In$_2$AlN$_3$(10$\bar{1}$0) surface (P$\bar{3}$m1, #164), 8.2 Å film by SG4 → work function φ 4.86 eV
Mo$_5$Cr$_3$N$_8$ (P3m1, #156), sulfur at the nitrogen position (site 7 of 8), 12.5% S by r²SCAN+rVV10 → density of electronic states g(E) within roughly 0.4 eV on either side of the Fermi level 0.585 states/eV per atom
Sr$_2$AgO$_2$Br (R$\bar{3}$m, #166) by mBEEF → theoretical largest spacing between adjacent energy levels near the Fermi level 3.494 eV, theoretical energy separation between the highest filled and lowest empty states 3.494 eV
BeZn$_2$S$_3$(0 1 0) surface (Imm2, #44), 5.5 Å film by LDA (remark: doubtful: it includes the strain energy of another functional's geometry) → E$_{surf}$ 0.73 J/m2
BaAu$_2$O$_2$ (I4$_1$/amd, #141), neutral native barium interstitial, 30-atom cell by HSE → theoretical largest spacing between adjacent energy levels near the Fermi level 1.496 eV, theoretical energy separation between the highest filled and lowest empty states 1.496 eV
Pd2InSb (P21/c), (100) surface, 7.9 Å film by LDA → work function φ 4.61 eV
AgCuTl$_2$Cl$_6$(1 0 0) surface (I4/mmm, #139), 13.7 Å film by optPBE-vdW → work function φ 6.48 eV
ScAgZn$_2$(1 1 0) surface (F$\bar{4}$3m, #216), 6.8 Å film by HSE → density of electronic states g(E) within roughly 0.2 eV on either side of the Fermi level 0.397 states/eV per atom
Sn$_2$Bi$_{10}$Se$_9$O$_{12}$ (Cm, #8), far pair by mBEEF → theoretical largest spacing between adjacent energy levels near the Fermi level 0.732 eV, theoretical energy separation between the highest filled and lowest empty states 0.732 eV
ZrB$_{12}$ (Fm$\bar{3}$m, #225) by r²SCAN → theoretical E$_{gap}$ 0.00 eV [experiment: band gap 0 eV (a metal, no gap)]
K$_2$RuBr$_6$(1 1 0) surface (C2/m, #12), 11.7 Å film by r²SCAN+D3(BJ) → theoretical E$_{gap}$ 0.31 eV
Hf$_2$VS$_4$Te$_2$ (C2/m, #12) by BEEF-vdW (remark: doubtful) → density of electronic states g(E) within roughly 0.2 eV on either side of the Fermi level 0.516 states/eV per atom
Sr2AuCu (P21/m), Hf substituting for Sr (next to 3 Au and 4 Cu), 1 in 16 by r²SCAN → density of electronic states g(E) within roughly 0.4 eV on either side of the Fermi level 0.564 states/eV per atom
Cd$_2$Zn$_5$S$_6$Te (R3m, #160) by B3LYP+SOC → theoretical largest spacing between adjacent energy levels near the Fermi level 1.014 eV, theoretical energy separation between the highest filled and lowest empty states 1.014 eV
LaPdIn$_2$(0 0 1) surface (Cmcm, #63), 14.9 Å film by r²SCAN → mean NN distance 2.872 Å, slab thickness d between the centres of the outermost atoms 13.96 Å, closest atom–atom distance 2.760 Å
RuCu$_4$Al$_5$ (Cm, #8), neutral copper-on-aluminum antisite defect (next to 5 Cu and 1 Ru), 30-atom cell, from the pure elements by PET-MAD-S 1.6 (machine-learned potential) (remark: doubtful: a label or description may not fit the structure that was computed) → E$_f$ 0.89 eV